Computed values

Calculations on NaLaRuH$_6$ (space group F$\bar{4}$3m) with PBEsol+DMFT yield a theoretical energy gap of 2.45 eV.